Simulation summary

NpHS (P-6m2)
functional: time-dependent LDA
main peak position of the TDDFT energy-loss function: 18.4 eV

hexagonal CmCl3 (P63/m, no. 176)
functional: time-dependent LDA
main peak position of the TDDFT energy-loss function: 28.6 eV

trigonal RhRu2TcB6 (P3m1, no. 156)
functional: time-dependent LDA
main peak position of the TDDFT energy-loss function: 27.5 eV

trigonal Sr2Na2N (P-3m1, no. 164)
functional: time-dependent LDA
main peak position of the TDDFT energy-loss function: 6 eV

BaHBr (P4/nmm)
functional: time-dependent LDA
main peak position of the TDDFT energy-loss function: 23.9 eV

tetragonal MgLiSCl (P4/nmm, no. 129)
functional: time-dependent LDA
main peak position of the TDDFT energy-loss function: 17.6 eV

tetragonal AlMg2LiS4 (I-4, no. 82)
functional: time-dependent LDA
main peak position of the TDDFT energy-loss function: 16.9 eV

rhombohedral PtReB (R-3m, no. 166)
functional: time-dependent LDA
main peak position of the TDDFT energy-loss function: 30.3 eV